Simulation summary

V-doped 4H-SiC (P6₃mc, 1.56% of Si sites substituted, 7.6×10²⁰ cm⁻³), periodic array of neutral dopants, site beside 4 C (quasi-cubic), at the undoped r2SCAN lattice, site symmetry m, no spin-orbit coupling
functional: r²SCAN
remark: not checked against measurements; another form is close in energy, and other methods may prefer it
net magnetic moment per dopant: 1 Bohr magnetons
spin magnetic moment at the V site: 0.97 Bohr magnetons
local magnetic moment on the neighbors of V: -0.08 Bohr magnetons

Cl-doped 2H-WSe2 (P63/mmc) with 2.08% of Se sites substituted (6.7×10²⁰ cm⁻³), bulk layered crystal, periodic array of neutral dopants, at the undoped r2SCAN+rVV10 lattice, no spin-orbit coupling
functional: TASK on r2SCAN+rVV10 geometries
remark: not checked against measurements
net magnetic moment per dopant: 0.36 Bohr magnetons
spin magnetic moment at the Cl site: 0.01 Bohr magnetons
local magnetic moment on the neighbors of Cl: 0.27 Bohr magnetons

Zn2SnO4 (P4122):Ce_Zn 12.5%, 3.1×10²¹ cm⁻³, periodic array of neutral dopants, site beside 4 O, at the undoped r2SCAN lattice, no spin-orbit coupling
functional: LAK on r2SCAN geometries
remark: not checked against measurements
net magnetic moment per dopant: 1.04 Bohr magnetons
spin magnetic moment at the Ce site: 1.01 Bohr magnetons
local magnetic moment on the neighbors of Ce: -0.03 Bohr magnetons

Ge (Fd-3m) with V on 0.781% of the Ge sites (3.4×10²⁰ cm⁻³), periodic array of neutral dopants, at the undoped r2SCAN lattice, no spin-orbit coupling, conduction band edge taken at L
functional: TASK on r2SCAN geometries
remark: not checked against measurements
net magnetic moment per dopant: 2.35 Bohr magnetons
spin magnetic moment at the V site: 2.35 Bohr magnetons
local magnetic moment on the neighbors of V: -0.26 Bohr magnetons

N-doped 2H-MoSe2 (P63/mmc) with 1% of Se sites substituted (3.2×10²⁰ cm⁻³), bulk layered crystal, periodic array of neutral dopants, at the undoped r2SCAN+rVV10 lattice, no spin-orbit coupling
functional: TASK on r2SCAN+rVV10 geometries
remark: not checked against measurements; its carriers are neither clearly free nor bound
net magnetic moment per dopant: 0.85 Bohr magnetons
spin magnetic moment at the N site: 0.15 Bohr magnetons
local magnetic moment on the neighbors of N: 0.03 Bohr magnetons

cubic BN (F-43m) with Si on 3.12% of the N sites (2.7×10²¹ cm⁻³), periodic array of neutral dopants, at the undoped r2SCAN lattice, site symmetry 3m, no spin-orbit coupling
functional: HSE06 on r2SCAN geometries
remark: not checked against measurements; another form is close in energy, and other methods may prefer it
net magnetic moment per dopant: 1 Bohr magnetons
spin magnetic moment at the Si site: 0.21 Bohr magnetons
local magnetic moment on the neighbors of Si: 0.29 Bohr magnetons

GaN:Hg (P63mc, [Hg] = 2.7×10²¹ cm⁻³, 6.25% of Ga sites), periodic array of neutral dopants, at the undoped r2SCAN lattice, no spin-orbit coupling
functional: TASK on r2SCAN geometries
remark: not checked against measurements
net magnetic moment per dopant: 1 Bohr magnetons
spin magnetic moment at the Hg site: 0.10 Bohr magnetons
local magnetic moment on the neighbors of Hg: 0.72 Bohr magnetons